Computed values

- hexagonal Ba$_{5}$Li$_{2}$O$_{15}$W$_{3}$ (No. 186): HSE06 calculated min. direct gap 3.40 eV
- MgCd7Al8Sb8Te8 (P1): HSEsol calculated SOC-corrected band gap 1.62 eV, crystal density 5.06 g/cm^3, signed distance to the hull of all other phases (positive above) 20 meV/atom
- orthorhombic B$_{2}$NiSc (101) (No. 62), spin polarisation off: r2SCAN γ$_{surf}$ 1.98 J/m²
- triclinic Cd$_{3}$Cs$_{2}$K$_{2}$O$_{5}$ (No. 2): r2SCAN net magnetization 0.00 Bohr magnetons per atom
- monoclinic Hf$_{3}$N$_{5}$Sc$_{2}$ (101) (No. 12): r2SCAN γ$_{surf}$ 1.65 J/m²
- triclinic Bi$_{5}$NaO$_{8}$ (No. 2): r2SCAN volume 18.0 A^3/atom
- tetragonal B$_{2}$V$_{3}$ (No. 127): PBEsol shear elastic modulus 213 GPa, E-modulus 508 GPa
- orthorhombic In$_{2}$LaPd (No. 63): r2SCAN crystal density 8.27 g/cm^3, signed distance to the hull of all other phases (positive above) 4 meV/atom, E$_{coh}$ 3.98 eV/atom, DOS at E$_{F}$ 0.79 per eV per atom